Calculated properties

LaZnAl [C2/m], (110) surface, 7.9 Å film / v2-sregTM / work function 3.22 eV
RuCoNi [Pmm2], (010) facet, 12.5 Å film / r2SCAN (remark: doubtful) / work function 4.67 eV
Ta2PtAl3 [P6_3/mmc], (10-10) facet, 13.4 Å film / r2SCAN / work function 4.11 eV
IrCoGe4 [P4/mmm], (101) facet, 13.3 Å film / LDA / work function 4.87 eV